{"compound": "beta-Si3N4", "space_group": "P63/m", "system": "C on N's site, on the N site with 3 Si neighbours at a mean 1.73 Å, net spin 0 μB at charge +1 and 1 μB at charge 0", "method": "HISS + one-dimensional multiphonon theory with HSE06 coupling", "remark": "one vibration describes it poorly; such values missed their lab check badly, and real capture can be far faster", "direct multiphonon hole capture cross-section at 300 K, charge state 0 [cm²]": 3.4e-14}
{"compound": "zinc-blende GaAs", "space_group": "F-43m", "system": "Pt on Ga's site, net spin 2 μB at charge +1 and 3 μB at charge 0", "method": "HSE06 + one-dimensional multiphonon theory", "remark": "the spin is unsure; from an extrapolated curve; such values missed their lab check badly, and real capture can be far faster", "direct multiphonon hole capture cross-section at 300 K, charge state 0 [cm²]": 1.7e-14, "direct multiphonon hole capture cross-section at 150 K, charge state 0 [cm²]": 1.1e-14, "direct multiphonon hole capture cross-section at 450 K, charge state 0 [cm²]": 1.9e-14, "C_p (300 K, direct multiphonon capture, defect charge q = 0 before capture) [cm³/s]": 2.6e-07, "E_a(σ_p) near 300 K, q = 0 before capture [eV]": 0.01}
{"compound": "monoclinic HfO2", "space_group": "P21/c", "system": "interstitial O, net spin 0 μB at charge +2 and 1 μB at charge +1", "method": "r2SCAN + one-dimensional multiphonon theory with HSE06 coupling", "remark": "one charge would lose its carrier to a band; the host also self-traps holes; such values missed their lab check badly, and real capture can be far faster", "direct multiphonon hole capture cross-section at 300 K, charge state +1 [cm²]": 4.4e-23}
{"compound": "A-La₂O₃", "system": "O-site vacancy, O sublattice position coordinated by 6 La atoms, mean separation 2.73 Å, total spin magnetization 0 μB (charge state +2), 1 μB (charge state +1), metastable state of the +2 defect", "method": "HSE06 + one-dimensional multiphonon theory", "remark": "from an extrapolated curve; other routes probably dominate; depends on where the coupling is taken; such values missed their lab check badly, and real capture can be far faster", "σ_n(T = 300 K) for direct multiphonon capture of an electron at a defect of charge +2 [cm²]": 4.9e-18, "σ_n(T = 150 K) for direct multiphonon capture of an electron at a defect of charge +2 [cm²]": 4.1e-19, "σ_n(T = 450 K) for direct multiphonon capture of an electron at a defect of charge +2 [cm²]": 2.4e-17, "electron capture coefficient C_n at 300 K by direct multiphonon capture, initial charge state +2 [cm³/s]": 5.7e-11, "activation energy of the electron capture cross-section near 300 K, charge state +2 [eV]": 0.11}
{"compound": "ordered Hf₀.₅Zr₀.₅O₂", "space_group": "#7", "system": "Ga dopant on a Hf site, M_tot = 0 μ_B at q = -1, M_tot = 1 μ_B at q = -2", "method": "HSE06 + one-dimensional multiphonon theory", "remark": "one charge is never the lowest (negative U); from an extrapolated curve; such values missed their lab check badly, and real capture can be far faster", "σ_n(T = 300 K) for direct multiphonon capture of an electron at a defect of charge -1 [cm²]": 1.2e-20, "σ_n(T = 150 K) for direct multiphonon capture of an electron at a defect of charge -1 [cm²]": 9e-24, "σ_n(T = 450 K) for direct multiphonon capture of an electron at a defect of charge -1 [cm²]": 2.5e-19, "electron capture coefficient C_n at 300 K by direct multiphonon capture, initial charge state -1 [cm³/s]": 1e-13, "activation energy of the electron capture cross-section near 300 K, charge state -1 [eV]": 0.22}
{"compound": "c-Si", "system": "Fe at an interstitial site, M_tot = 3 μ_B at q = +1, M_tot = 2 μ_B at q = 0", "method": "HSE06 + one-dimensional multiphonon theory", "remark": "this level is far from its measurements; from an extrapolated curve; other routes probably dominate; such values missed their lab check badly, and real capture can be far faster", "direct multiphonon hole capture cross-section at 300 K, charge state 0 [cm²]": 2e-23, "direct multiphonon hole capture cross-section at 450 K, charge state 0 [cm²]": 7.6e-22, "C_p (300 K, direct multiphonon capture, defect charge q = 0 before capture) [cm³/s]": 3e-16, "E_a(σ_p) near 300 K, q = 0 before capture [eV]": 0.22}
{"compound": "4H-SiC", "space_group": "P63mc", "system": "interstitial Ag, net spin 1 μB at charge +2 and 0 μB at charge +1, in a metastable form at charge +1", "method": "DD-r2SCAN + one-dimensional multiphonon theory with HSE06 coupling", "remark": "from an extrapolated curve; such values missed their lab check badly, and real capture can be far faster", "direct multiphonon hole capture cross-section at 300 K, charge state +1 [cm²]": 1.9e-18}
{"compound": "InGaZnO₄", "space_group": "#10", "system": "oxygen–indium divacancy, ordered cations, In-site coordination 6 O (2.19 Å mean) and O-site coordination 3 In + 1 Zn (2.12 Å mean), magnetic moment 1 μB at charge +2 and 2 μB at charge +1, metastable structure in charge state +2", "method": "HSE06 + one-dimensional multiphonon theory", "remark": "may be a broken-symmetry spin state; one charge is never the lowest (negative U); one charge would lose its carrier to a band; from an extrapolated curve; such values missed their lab check badly, and real capture can be far faster", "direct multiphonon hole capture cross-section at 300 K, charge state +1 [cm²]": 4.7e-22, "direct multiphonon hole capture cross-section at 450 K, charge state +1 [cm²]": 2e-20, "C_p (300 K, direct multiphonon capture, defect charge q = +1 before capture) [cm³/s]": 3.8e-15, "E_a(σ_p) near 300 K, q = +1 before capture [eV]": 0.28}
{"compound": "zinc blende Si₀.₅Ge₀.₅", "system": "F at an interstitial site, ordered alloy, total magnetic moment 0 μB for q = +1 and 1 μB for q = 0", "method": "HISS + one-dimensional multiphonon theory with HSE06 coupling", "remark": "the same atoms are lower as another defect; one charge is never the lowest (negative U); such values missed their lab check badly, and real capture can be far faster", "direct multiphonon hole capture cross-section at 300 K, charge state 0 [cm²]": 5.3e-21}
{"compound": "wurtzite AlN", "space_group": "#186", "system": "N on the Al site, M_tot = 1 μ_B at q = +1, M_tot = 0 μ_B at q = 0", "method": "HISS + one-dimensional multiphonon theory with HSE06 coupling", "remark": "from an extrapolated curve; such values missed their lab check badly, and real capture can be far faster", "direct multiphonon hole capture cross-section at 300 K, charge state 0 [cm²]": 3.2e-16}
{"compound": "monoclinic ZrO2", "space_group": "P21/c", "system": "Rh on Zr's site, net spin 2 μB at charge +1 and 1 μB at charge 0", "method": "HSE06 + one-dimensional multiphonon theory", "remark": "the host also self-traps holes; such values missed their lab check badly, and real capture can be far faster", "direct multiphonon hole capture cross-section at 300 K, charge state 0 [cm²]": 1.7e-15, "direct multiphonon hole capture cross-section at 150 K, charge state 0 [cm²]": 2.2e-15, "direct multiphonon hole capture cross-section at 450 K, charge state 0 [cm²]": 1.6e-15, "C_p (300 K, direct multiphonon capture, defect charge q = 0 before capture) [cm³/s]": 1.1e-08, "E_a(σ_p) near 300 K, q = 0 before capture [eV]": -0.01}
{"compound": "wurtzite GaN", "system": "Au dopant on a Ga site, M_tot = 2 μ_B at q = 0, M_tot = 1 μ_B at q = -1", "method": "r2SCAN + one-dimensional multiphonon theory with HSE06 coupling", "remark": "from an extrapolated curve; other routes probably dominate; such values missed their lab check badly, and real capture can be far faster", "σ_n(T = 300 K) for direct multiphonon capture of an electron at a defect of charge 0 [cm²]": 1.9e-18, "direct multiphonon hole capture cross-section at 300 K, charge state -1 [cm²]": 9.1e-17}
{"compound": "low quartz (SiO₂)", "system": "S dopant on an O site, M_tot = 1 μ_B at q = +1, M_tot = 0 μ_B at q = 0", "method": "HSE06 + one-dimensional multiphonon theory", "remark": "such values missed their lab check badly, and real capture can be far faster", "direct multiphonon hole capture cross-section at 300 K, charge state 0 [cm²]": 8.4e-17, "direct multiphonon hole capture cross-section at 150 K, charge state 0 [cm²]": 1e-16, "direct multiphonon hole capture cross-section at 450 K, charge state 0 [cm²]": 8.4e-17, "C_p (300 K, direct multiphonon capture, defect charge q = 0 before capture) [cm³/s]": 4.8e-10, "E_a(σ_p) near 300 K, q = 0 before capture [eV]": 0.00}
{"compound": "β-Ga2O3", "space_group": "C2/m", "system": "Cu on Ga's site, on the Ga site with 6 O neighbours at a mean 2.00 Å, net spin 2 μB at charge 0 and 1 μB at charge -1", "method": "HISS + one-dimensional multiphonon theory with HSE06 coupling", "remark": "the host also self-traps holes; other routes probably dominate; such values missed their lab check badly, and real capture can be far faster", "direct multiphonon hole capture cross-section at 300 K, charge state -1 [cm²]": 6.2e-18}
{"compound": "zincite (ZnO)", "system": "N dopant on an O site, M_tot = 2 μ_B at q = +1, M_tot = 1 μ_B at q = 0", "method": "DD-r2SCAN + one-dimensional multiphonon theory with HSE06 coupling", "remark": "one charge is never the lowest (negative U); from an extrapolated curve; other routes probably dominate; depends on where the coupling is taken; such values missed their lab check badly, and real capture can be far faster", "σ_n(T = 300 K) for direct multiphonon capture of an electron at a defect of charge +1 [cm²]": 3.5e-20}
{"compound": "diamond (C)", "system": "vacancy, M_tot = 3 μ_B at q = -1, M_tot = 2 μ_B at q = -2", "method": "DD-r2SCAN + one-dimensional multiphonon theory with HSE06 coupling", "remark": "from an extrapolated curve; other routes probably dominate; such values missed their lab check badly, and real capture can be far faster", "σ_n(T = 300 K) for direct multiphonon capture of an electron at a defect of charge -1 [cm²]": 1.9e-21}
{"compound": "zircon-type HfSiO₄", "system": "Hf-site vacancy, M_tot = 1 μ_B at q = -3, M_tot = 0 μ_B at q = -4", "method": "DD-r2SCAN + one-dimensional multiphonon theory with HSE06 coupling", "remark": "one charge is never the lowest (negative U); the carrier changes its orbital on the way; from an extrapolated curve; other routes probably dominate; near or past the s-wave limit, so it only shows fast capture; such values missed their lab check badly, and real capture can be far faster", "direct multiphonon hole capture cross-section at 300 K, charge state -4 [cm²]": 1.7e-15}
{"compound": "α-Al2O3", "space_group": "R-3c", "system": "Se on O's site, net spin 1 μB at charge +3 and 0 μB at charge +2, in a metastable form at charge +3", "method": "r2SCAN + one-dimensional multiphonon theory with HSE06 coupling", "remark": "one charge is never the lowest (negative U); the repulsion is overstated; such values missed their lab check badly, and real capture can be far faster", "direct multiphonon hole capture cross-section at 300 K, charge state +2 [cm²]": 5.1e-21}
{"compound": "zinc blende InP", "system": "O dopant on a P site, M_tot = 0 μ_B at q = +1, M_tot = 1 μ_B at q = 0", "method": "HSE06 + one-dimensional multiphonon theory", "remark": "such values missed their lab check badly, and real capture can be far faster", "σ_n(T = 300 K) for direct multiphonon capture of an electron at a defect of charge +1 [cm²]": 2e-13, "σ_n(T = 150 K) for direct multiphonon capture of an electron at a defect of charge +1 [cm²]": 3.2e-13, "σ_n(T = 450 K) for direct multiphonon capture of an electron at a defect of charge +1 [cm²]": 1.5e-13, "electron capture coefficient C_n at 300 K by direct multiphonon capture, initial charge state +1 [cm³/s]": 8.4e-06, "activation energy of the electron capture cross-section near 300 K, charge state +1 [eV]": -0.02}